* galena (lead monosulfide), substitutional antimony impurity at the sulfur site, in the growth that favours it most, with chemical potentials relative to the elements of 0 eV for Sb and -1.26 eV for S: r2SCAN+rVV10 with HSE06 band edges + a hydrogenic model with r2SCAN's band mass (remark: not checked against measurements) formation energy in the 0 charge state with the Fermi level at the valence band maximum 1.11 eV
* alpha-Ga2O3 [R-3c], interstitial Pt, in the growth that favours it most, with chemical potentials relative to the elements of 0 eV for Pt: r2SCAN with HSE06 band edges (remark: a lower state may be missing; not checked against measurements) formation energy in the +2 charge state with the Fermi level at the valence band maximum 1.02 eV, formation energy in the +1 charge state with the Fermi level at the valence band maximum 4.57 eV, formation energy in the 0 charge state with the Fermi level at the valence band maximum 7.66 eV, formation energy in the -1 charge state with the Fermi level at the valence band maximum 12.77 eV, formation energy in the -2 charge state with the Fermi level at the valence band maximum 17.43 eV